Within r²SCAN, TbBO3 (C2/c) is found to have a mean linear thermal expansion coefficient at 300 K within the full quasi-harmonic approximation (r2SCAN) of 6.8 ×10⁻⁶ K⁻¹, a degree of cancellation of the positive thermal expansivity contribution by negative-γ phonon modes at T = 300 K (r2SCAN meta-GGA) of 0.00 %, a lowest linear thermal expansion coefficient in any direction at 300 K (r2SCAN) of 3.3 ×10⁻⁶ K⁻¹, a largest principal thermal expansion coefficient at 300 K calculated with r2SCAN of 8.3 ×10⁻⁶ K⁻¹ and a lowest axial thermal expansivity at 300 K from DFT with the r2SCAN functional of 3.3 ×10⁻⁶ K⁻¹.
Within r²SCAN, Mg₄B₆O₁₃ (I4̄3m) is found to have a mean linear thermal expansion coefficient at 300 K within the full quasi-harmonic approximation (r2SCAN) of 3.1 ×10⁻⁶ K⁻¹ and a degree of cancellation of the positive thermal expansivity contribution by negative-γ phonon modes at T = 300 K (r2SCAN meta-GGA) of 12 %.
When ZrSiO4 (I41/amd) is measured, the linear thermal expansion coefficient is 4.2 10⁻⁶/K (zircon, 273 to 1273 K, mean over range). zircon-type ZrSiO₄ was studied in r²SCAN, where its mean linear thermal expansion coefficient at 300 K within the full quasi-harmonic approximation (r2SCAN) equals 2.9 ×10⁻⁶ K⁻¹ and its degree of cancellation of the positive thermal expansivity contribution by negative-γ phonon modes at T = 300 K (r2SCAN meta-GGA) equals 15 %.